DFT results

Q: What does r²SCAN give for S-substituted In2O3 (Ia-3, 2.08% of O atoms replaced, dopant density 9.5×10²⁰ cm⁻³) (periodically doped with neutral impurities, r2SCAN cell parameters from before doping) (remark: not checked against measurements)?
A: The mean linear strain ε_lin if the fixed-cell constraint were released is 0.445 %, the relative change in lattice parameter per unit dopant concentration is 4.66 Å³ and the calculated lattice-strain component of ΔEg upon doping is -0.076 eV.